Computed values

With mBEEF, we obtain for LaMnSbO6 (space group P312) (+2% biaxial strain in the (0001) plane, other dimensions held) a net magnetic moment μ of 0.33 Bohr magnetons per atom.
Calculations on the Fe-Co-Al compound FeCo5Al4 (space group P4/mmm) with DFT (LDA) yield a net magnetic moment μ of 0.49 Bohr magnetons per atom.
Calculations on the Co-Cu-Ni-Ag compound Co2Cu2NiAg (space group Amm2) with DFT-r2SCAN yield a net magnetic moment μ of 0.71 Bohr magnetons per atom.
Calculations on the V-Co-Ga compound VCo4Ga3 (space group I4/mmm) with WC yield a net magnetic moment μ of 0.28 Bohr magnetons per atom.
With DFT-PBEsol, we obtain for Heusler-type Mn3Si (+1% biaxial strain in the (001) plane) (remark: doubtful) a net magnetic moment μ of 0.27 Bohr magnetons per atom.
With PBEsol+U, we obtain for γ-MnO2 (space group C2/m) (remark: not the ground state) a net magnetic moment μ of 1.00 Bohr magnetons per atom.
Calculations on Fe4CoNi3 (space group P4mm) with LAK yield a net magnetic moment μ of 1.88 Bohr magnetons per atom.
Calculations on MgMnMo2O8 (magnesium manganese molybdenum oxide) (space group P2) with DFT-HSE06 yield a net magnetic moment μ of 0.42 Bohr magnetons per atom.
Calculations on GdY3Cu2O8 (space group Amm2) with DFT-PBEsol yield a net magnetic moment μ of 0.50 Bohr magnetons per atom.
Calculations on Cu3Au-type Ni3In (+1.8% shear strain between [110] and [001]) with PBEsol+SOC yield a net magnetic moment μ of 0.18 Bohr magnetons per atom.
Calculations on CrRh2Te4 (chromium rhodium telluride) (space group C2/m) with PBEsol+SOC yield a net magnetic moment μ of 0.45 Bohr magnetons per atom.
With PBEsol+SOC, we obtain for Sr2RuAlSe6 (strontium ruthenium aluminum selenide) (space group Fm-3m) a net magnetic moment μ of 0.16 Bohr magnetons per atom.